Simulation summary

Crystal  Space group  Functional  Result
Ta₃GaC₂ (tantalum gallium carbide)  #194  r2SCAN  elastic constant (C11) 465 GPa; elastic constant (C12) 134 GPa; elastic constant (C13) 152 GPa; elastic constant (C33) 392 GPa; elastic constant (C44) 173 GPa
Y4BTe3  Cmmm  r²SCAN+rVV10  elastic constant (C44) 35.3 GPa; elastic constant (C55) 67.6 GPa; elastic constant (C66) 36.6 GPa